MS1 predicts that a (110)-oriented surface of CsO (cesium peroxide) in Cmce, orthorhombic (film 8.0 angstroms in thickness) (remark: doubtful: it includes the strain energy of another functional's geometry) has a specific surface energy of 0.20 J m-2.

r2SCAN gives the (100) surface of ZrTi2In5 in I4/mmm (10.6 Å film) a N(E) within ~0.2 eV of EF of 0.767 states/eV per atom.

PBEsol gives Pb replacing Y (PbY) in rock salt yttrium mononitride in Fm3̄m, cubic (1 out of 16) (remark: doubtful) a net spin magnetic moment per cell of 0.258 μB and a largest on-site spin moment of 0.050 μB.

r2SCAN predicts that a (112̄0)-oriented surface of Zr₂Nb₂C₃ in R3̄m, rhombohedral (film 4.8 angstroms in thickness) has a N(E) within ~0.2 eV of EF of 0.780 states/eV per atom.